First-principles data

PBEsol on rescaled r2SCAN geometries predicts that the interstitial H-H pair in Cu (space group Fm3̄m, No. 225) (108-atom host supercell, solutes separated by 4.38 Å, no host atom adjacent to both, 6 copper atoms around each hydrogen) (remark: not checked against measurements) has an E_bind (> 0 attractive, < 0 repulsive) of 0.006 eV.